Computed values

triclinic C13H16N6O in P-1; r²SCAN+rVV10; formation energy: -0.09 eV per atom
tetragonal Na4PoSe in P4/mmm; r2SCAN meta-GGA; r2SCAN gap without the coupling: 1.91 eV
tetragonal AgIn2Pt9 in P4/mmm; r2SCAN meta-GGA; electrons per atom (filled shells, In 5p): 2.1; band centre from the Fermi level (filled shells, In 5p): -4.80 eV
triclinic Ag2Cl6IRb in P1; r²SCAN+rVV10; nearest neighbours (I–Cl): 2.45 Å; nearest neighbours (Ag–Cl): 2.48 Å; nearest neighbours (Rb–Cl): 3.20 Å
tetragonal Fe4GeNi2Si in P-4m2; r2SCAN meta-GGA; mean interband ε2 from 800 to 2500 nm: 16
monoclinic AmF7Ge in P21; r²SCAN shifted to the HSE06 gap; onset of direct absorption at 1 per μm: 3.66 eV; calculated onset above band gap: 0.00 eV; onset of direct absorption at 10 per μm: 7.58 eV; direct absorption at 589 nm: 0.00 per μm; efficiency of an ideal solar cell 0.5 μm thick by direct absorption: 0.6 %
tetragonal SbZn2Zr5 in I4/mcm; r2SCAN meta-GGA; formation energy: -0.42 eV per atom
rhombohedral S4Sc5Se in R-3m; r2SCAN meta-GGA; permittivity at 633 nm (ε1): -5.6; permittivity at 633 nm (ε2): 2.8